Computed values

| Formula | Space group | Method | Electron-phonon coupling λ |
|---|---|---|---|
| MgMo2N3 | P63/mmc | linear response in r2SCAN | 0.61 |